First-principles data

According to transition-state theory on r2SCAN+rVV10, HfCl4 adsorbed on a full inhibitor layer of C6H6 (bound by C6H6 → C6H5* + ½ H2; 2.7 per nm²) on bare W(110) (1.48 nm² cell) (remark: not checked against measurements; with estimated vibrations) has a log10 of the prefactor of molecular desorption in s⁻¹ at 250 °C of 18.3.